K2TiTeO6 (Fm-3m)
functional: HSE
onset energy of strong light absorption (abs. coeff. 10/μm): 4.457 eV
optical reflectivity at a wavelength of 589 nm: 12.36 %
n(589 nm): 2.084
absorption index k at 589 nm: 0.000
n(193 nm): 1.497
absorption index k at 193 nm: 0.811

CaMg2NSb (P4/mmm)
functional: r²SCAN
onset energy of strong light absorption (abs. coeff. 10/μm): 1.500 eV
optical reflectivity at a wavelength of 589 nm: 31.99 %
n(589 nm): 3.455
absorption index k at 589 nm: 0.686
n(193 nm): 1.417
absorption index k at 193 nm: 1.846

LaSeCl (F-43m)
functional: AM05
onset energy of strong light absorption (abs. coeff. 10/μm): 3.112 eV
optical reflectivity at a wavelength of 589 nm: 21.53 %
n(589 nm): 2.731
absorption index k at 589 nm: 0.000
n(193 nm): 1.806
absorption index k at 193 nm: 1.709

BeTe (P42/mnm)
functional: GGA-PBEsol
onset energy of strong light absorption (abs. coeff. 10/μm): 3.579 eV
optical reflectivity at a wavelength of 589 nm: 25.38 %
n(589 nm): 3.030
absorption index k at 589 nm: 0.001
n(193 nm): 1.511
absorption index k at 193 nm: 2.705
measured: BeTe (F-43m): refractive index = 2.65 (at 589 nm)

Li2SrPbBi2 (P-3m1)
functional: r²SCAN
onset energy of strong light absorption (abs. coeff. 10/μm): 0.921 eV
optical reflectivity at a wavelength of 589 nm: 59.90 %
n(589 nm): 4.250
absorption index k at 589 nm: 3.851
n(193 nm): 1.008
absorption index k at 193 nm: 1.817

AgRhSe2 (R-3m)
functional: r²SCAN
onset energy of strong light absorption (abs. coeff. 10/μm): 0.721 eV
optical reflectivity at a wavelength of 589 nm: 50.30 %
n(589 nm): 3.611
absorption index k at 589 nm: 2.793
n(193 nm): 1.617
absorption index k at 193 nm: 1.529

MgPb2S2Se (I4/mmm)
functional: HSE
onset energy of strong light absorption (abs. coeff. 10/μm): 2.325 eV
optical reflectivity at a wavelength of 589 nm: 33.67 %
n(589 nm): 3.760
n(193 nm): 1.634
absorption index k at 193 nm: 1.845

K2HgTe2 (I4/mmm)
functional: r2SCAN+D3(BJ)
onset energy of strong light absorption (abs. coeff. 10/μm): 3.094 eV
optical reflectivity at a wavelength of 589 nm: 16.63 %
n(589 nm): 2.377
absorption index k at 589 nm: 0.026
n(193 nm): 1.841
absorption index k at 193 nm: 1.509

CaAg2Se2 (I4/mmm)
functional: HSE12s
onset energy of strong light absorption (abs. coeff. 10/μm): 2.022 eV
optical reflectivity at a wavelength of 589 nm: 34.41 %
n(589 nm): 3.738
absorption index k at 589 nm: 0.589
n(193 nm): 2.065
absorption index k at 193 nm: 1.562

CaMg2NBi (P4/mmm), on the lattice of CaMg2NSb
functional: r²SCAN
onset energy of strong light absorption (abs. coeff. 10/μm): 1.349 eV
optical reflectivity at a wavelength of 589 nm: 34.91 %
n(589 nm): 3.690
absorption index k at 589 nm: 0.824
n(193 nm): 1.312
absorption index k at 193 nm: 1.897

BeO (P42/mnm)
functional: r²SCAN
onset energy of strong light absorption (abs. coeff. 10/μm): 8.805 eV
optical reflectivity at a wavelength of 589 nm: 6.315 %
n(589 nm): 1.671
absorption index k at 589 nm: 0.000
n(193 nm): 1.799
absorption index k at 193 nm: 0.000
measured: BeO (hexagonal, P63mc): refractive index = 1.72 (at 589 nm)

NaInF2Cl2 (P4/mmm)
functional: TM
onset energy of strong light absorption (abs. coeff. 10/μm): 4.746 eV
optical reflectivity at a wavelength of 589 nm: 6.288 %
n(589 nm): 1.669
absorption index k at 589 nm: 0.000
n(193 nm): 1.758
absorption index k at 193 nm: 0.562